DFT results

Formula, Symmetry, Case, Theory, Remark, Result
alpha-quartz SiO2, P3221, "As on Si's site next to S on O's site, in its lowest form at each charge", r2SCAN, not checked against measurements, relaxation volume (charge 0) 28.9 Å³
rearranged form of bare β-Si3N4(0001), -, "one impact of a neutral 35 eV Ar atom, incident along the normal, on a line that passes 1.78 Å from N 0.8 Å below the top and 0.46 Å from Si 1.9 Å below the top, slab at 0 K, at the moment of the greatest force on the projectile", r²SCAN+rVV10 on r²SCAN geometries, "not checked against measurements; one trajectory, not a mean", potential energy (relative to the slab at rest and the projectile far away) 18.87 eV
cubic yttrium sesquioxide, Ia-3, "point defect W(i), at the lowest point of the migration energy curve", HSE06, not checked against measurements, "relaxation volume (charge +2, Fermi level at the valence band top) 10.9 Å³; relaxation volume (charge +2, Fermi level at the conduction band bottom) 20.1 Å³"
InGaZnO4 quenched into the amorphous state at 270 K ps⁻¹, -, "O atom (neighbours Zn at 1.90 Å (which has 4 O), Zn at 1.95 Å (4 O), In at 2.09 Å (5 O), Zn at 2.09 Å (5 O); 3.29 Å from the defect) at an O vacancy (charge 0; the missing O was bonded to 1 In, 1 Ga and 1 Zn; nearest metals Ga at 1.6 Å, In at 2.4 Å, Zn at 2.5 Å, Zn at 2.8 Å and In at 3.0 Å), smeared by 1 eV, energy axis anchored to the peak position measured for ZnO", r²SCAN with half a core hole, not checked against measurements; a learned potential made the glass; it may ionize in a larger cell, peak cross-section of the O K-edge absorption (1st of 4 peaks) 0.78 Mb; peak cross-section of the O K-edge absorption (2nd of 4 peaks) 0.80 Mb; peak cross-section of the O K-edge absorption (3rd of 4 peaks) 1.12 Mb; peak cross-section of the O K-edge absorption (4th of 4 peaks) 0.59 Mb
carbon at an interstitial site near the interface of nitrided SiO2 with the polar basal faces of 4H-SiC, -, "0.4 Å into the 4H-SiC from interface 1, the Si face, (0001), of 4H-SiC against nitrided SiO2, bonded to 4 Si at charge +2, bonded to 4 Si at charge -2, Fermi level at the VBM of 4H-SiC, against graphite", HISS, one site in one model; the defect moves or rebonds away from this site; not checked against measurements, formation energy (charge +1) 3.46 eV; formation energy (charge 0) 5.01 eV; formation energy (charge -1) 7.58 eV; formation energy (charge -2) 10.82 eV
reaction Al(CH3)3* → Al(CH3)2* + CH3* on Al-terminated RuAl(100) precovered with 1.9 dmbd per nm², -, "1.61 nm² cell, dmbd: 2,3-dimethylbutadiene", harmonic transition-state theory on rev-vdW-DF2, this method missed its lab check on clean surfaces' barriers, "log10 of the forward rate constant in s⁻¹ (200 °C) 1.5; log10 of the forward rate constant in s⁻¹ (300 °C) 3.6; log10 of the forward rate constant in s⁻¹ (400 °C) 5.1; log10 of the reaction probability per collision from the gas (300 °C, if the layer doesn't block it) -6.7"
a single Co adatom on Co(0001) with Sb in a quarter of its top layer, -, -, transition-state theory on RPBE, "not checked against measurements; the adatom is metastable, as it's lower once it enters or rearranges the surface; the added element's arrangement is assumed; the prefactor is assumed, and may be tenfold off", rate per path of exchange with a surface atom (25 °C) 36 s⁻¹; rate per path of exchange with a surface atom (100 °C) 5300 s⁻¹; rate per path of exchange with a surface atom (250 °C) 1.6e+06 s⁻¹; rate per path of exchange with a surface atom (400 °C) 3.7e+07 s⁻¹
the reaction H2* → 2 H* on Ir(211) precovered with 9.1 O per nm², -, 1.09 nm² cell, RPBE//rev-vdW-DF2, the layer has a lower arrangement that the search missed; the search may have missed a lower arrangement of the layer; the saddle is mainly another motion than the bond's breaking; the clean surface's value is doubtful, "energy of the transition state less that on the clean surface, both relative to the gas 0.15 eV"